Simulation summary

## SiGeO4 [I4_1md, no. 109], under uniaxial strain of -2% in the [001] direction
PBEsol+D3(BJ) results
strain-induced change in total energy: 6.078 meV per atom
longitudinal stress in uniaxial tension (+) or compression (−): -11.30 GPa

## trigonal Se, (10-10) biaxial strain, ε = +0.8%
r2SCAN+D4 results
strain-induced change in total energy: 0.476 meV per atom
⟨σ∥⟩ (tension positive): 0.363 GPa

## Ba2AgSb [Fm-3m], -0.5% biaxial strain in the (110) plane
PBE+D3(BJ) results
strain-induced change in total energy: 0.354 meV per atom
⟨σ∥⟩ (tension positive): -0.329 GPa

## CoFe [Cmmm, no. 65], -3% biaxial strain parallel to (001), zero out-of-plane strain
EAM (force field) results
strain-induced change in total energy: 31.03 meV per atom
⟨σ∥⟩ (tension positive): -15.83 GPa

## MgCd2ZnO4 [Pm, no. 6], applied [100]–[010] shear of +3.6%
PBEsol results
strain-induced change in total energy: 1.377 meV per atom
shear stress: 0.949 GPa

## SnSi3 [P3m1], +1.6% uniaxial strain along [11-20]
GFN1-xTB (tight binding) results
strain-induced change in total energy: 1.662 meV per atom
longitudinal stress in uniaxial tension (+) or compression (−): 1.396 GPa

## In2GaAlSb4 [P3m1, no. 156], (11-20) biaxial strain, ε = -2.4%
SevenNet-0 (machine-learned potential) results
strain-induced change in total energy: 6.766 meV per atom
⟨σ∥⟩ (tension positive): -1.361 GPa

## WMo [Ama2, no. 40], (010) biaxial strain, ε = +3.6%
PET-OMAD-S (machine-learned potential) results
strain-induced change in total energy: 49.05 meV per atom
⟨σ∥⟩ (tension positive): 13.59 GPa

## cubic BP, -4.5% biaxial strain parallel to (111), zero out-of-plane strain
PBEsol results
strain-induced change in total energy: 75.43 meV per atom
⟨σ∥⟩ (tension positive): -25.41 GPa

## SnZrTe4, isolated sheet, +1% in-plane biaxial strain
PET-OMat-S (machine-learned potential) results
strain-induced change in total energy: 1.351 meV per atom
average in-plane stress σ2D (+ tensile, − compressive): 0.435 N/m

## NbTi3Ge4 [Pmmm, no. 47], applied [100]–[001] shear of +4.5%
PET-OMat-S (machine-learned potential) results
strain-induced change in total energy: 14.65 meV per atom
shear stress: 6.392 GPa

## Sn9Si3O16 [C222, no. 21], (001) biaxial strain, ε = +1.5%
PET-MAD-S 1.6 (machine-learned potential) results
strain-induced change in total energy: 3.149 meV per atom
⟨σ∥⟩ (tension positive): 2.255 GPa